DFT results

Within HSEsol, Cr₂Y₂B₃ in C2/m, No. 12 is found to have a near-Fermi-level density of states (DOS, window half-width ≈ 0.2 eV) of 0.389 states/eV per atom.
Within HISS, Mn2Ir2Co2GaSi in P-4m2 (+1.5% biaxial strain in the (001) plane, other dimensions held) is found to have a near-Fermi-level density of states (DOS, window half-width ≈ 0.2 eV) of 0.350 states/eV per atom, a degree of spin polarisation around EF of -15.45 %, a highest spin moment of any atom of 4.102 μ_B, an E_strain of 6.784 meV atom⁻¹ and a half-trace of the in-plane stress tensor (compression negative) of 4.976 GPa.
HfTaSe3Te in P3m1 was studied in r2SCAN+rVV10, where its near-Fermi-level density of states (DOS, window half-width ≈ 0.2 eV) equals 0.435 states/eV per atom, its shear modulus (VRH average) equals 25.63 GPa, its isotropic Young's modulus in the Voigt–Reuss–Hill (VRH) scheme equals 62.22 GPa, its c11 equals 121.2 GPa, its c12 equals 26.01 GPa and its c13 equals 9.91 GPa.
Within HSE, Co2CuSi2 in R3m is found to have a near-Fermi-level density of states (DOS, window half-width ≈ 0.2 eV) of 0.223 states/eV per atom.
Cr2HfVN4 in R3m was studied in r²SCAN (remark: doubtful), where its near-Fermi-level density of states (DOS, window half-width ≈ 0.2 eV) equals 0.377 states/eV per atom, its degree of spin polarisation around EF equals -47.15 % and its highest spin moment of any atom equals 2.629 μ_B.
V₂LaSi₂C in P4/mmm, No. 123 (in the LaW₂Si₂C lattice) was studied in r²SCAN, where its near-Fermi-level density of states (DOS, window half-width ≈ 0.2 eV) equals 0.675 states/eV per atom.
Within AM05, L12 Pd₃Ti (-3% biaxial strain in (111), no Poisson relaxation) is found to have a near-Fermi-level density of states (DOS, window half-width ≈ 0.2 eV) of 0.508 states/eV per atom and a Fermi-surface average of vF of 2.222 10⁵ m/s.
Within GGA-PBEsol, Al₃Fe₂Mn in Cmmm, No. 65 (at p = 4 GPa) is found to have a near-Fermi-level density of states (DOS, window half-width ≈ 0.2 eV) of 0.889 states/eV per atom, a degree of spin polarisation around EF of -65.71 %, a highest spin moment of any atom of 2.214 μ_B, a magnetocrystalline anisotropy energy E_MCA (positive favors an easy axis) of -0.013 meV atom⁻¹, an E_MCA/V (easy axis positive) of -0.180 MJ/m³ and an orbital contribution to the magnetic moment of the most magnetic element of 0.033 μ_B.